Calculated properties

compound, space group, system, theory, me* [m_e]
TaSb3O7, P21, -, "HSE06 with spin-orbit coupling where it matters, over all directions", 0.77
Ca₃Al₂P₄, C2/c, carriers: electrons, "HSE06 with spin-orbit coupling where it matters, over all directions", 0.81
NbBO₄, I4₁/amd, -, "r2SCAN+rVV10, without spin-orbit coupling, over all directions", 4.89
CdTi₂O₅, Cmcm, -, "HSE06 with spin-orbit coupling where it matters, over all directions", 2.24
AgAlS₂, P3m1, -, "r2SCAN, without spin-orbit coupling, over all directions", 0.27
Ba₃Sn₂O₇, I4/mmm, -, "HSE06 with spin-orbit coupling where it matters, over all directions", 0.38
CsGdZnTe₃, Cmcm, -, r2SCAN+rVV10, 0.80
In₅As₃S₃, Pmm2, carriers: electrons, "HSE06 with spin-orbit coupling where it matters, over all directions", 0.13
In₂SnO₅, Pnnm, -, "r2SCAN, without spin-orbit coupling, over all directions", 0.26
double perovskite Ba₂DySbO₆, -, -, "r2SCAN, without spin-orbit coupling, over all directions", 0.41
ZnBeSi₂N₄, I4̄, -, "r2SCAN, without spin-orbit coupling, over all directions", 0.44
perovskite TmCrO₃, -, -, "r2SCAN+U+rVV10, without spin-orbit coupling, over all directions", 1.38